Task: estimate the a search for surface states (r²SCAN) result for Y2PoO2 in I4/mmm, tetragonal.
Answer: computed total in-gap energy width of surface states 0.07 eV, computed extension of filled surface states into the gap from the valence band edge 0.00 eV and computed in-gap extent of unoccupied surface states below the bulk CBM 0.07 eV

Q: What does a search for surface states (r²SCAN+rVV10) give for LiHg2InTe4 in I-42m, tetragonal (face: (1 1 0))?
A: The computed total in-gap energy width of surface states is 0.02 eV, the computed extension of filled surface states into the gap from the valence band edge is 0.02 eV and the computed in-gap extent of unoccupied surface states below the bulk CBM is 0.00 eV.